Simulation summary

1. a-In–Ga–Zn–O with cation ratio In:Ga:Zn = 2:1:1, In atom (with a share of the trapped electrons; neighbours O at 2.07, 2.17 and 2.18 Å; nearest metal In at 2.97 Å; 4.15 Å from the defect) at interstitial H (charge -1; as a hydroxyl; nearest metals Zn at 2.4 Å, Zn at 2.5 Å, In at 2.6 Å, In at 2.8 Å and In at 3.0 Å): r2SCAN (remark: such values missed their lab check, which had only other elements; a learned potential made the glass; metals trap two of the electrons, and in HSE06 such forms are almost never as stable as charge +1) quadrupole coupling C_Q of ¹¹⁵In 292 MHz, field-gradient asymmetry η 0.81
2. clean GaAs(110) surface, reaction Al(CH3)3(g) → Al(CH3)2* + CH3* (dissociative adsorption; Al(CH3)2 goes to the Ga atom and CH3 to the As atom) at two top atoms that surface each other across a trough (bare Ga and bare As), slab model with a 1.35 nm² lateral cell: rev-vdW-DF2//r²SCAN+rVV10 (remark: r2SCAN+rVV10 missed its lab check on barriers) activation barrier (from the adsorbed state) 2.00 eV, transition-state energy (relative to the separated reactants) 1.06 eV, reverse barrier 0.97 eV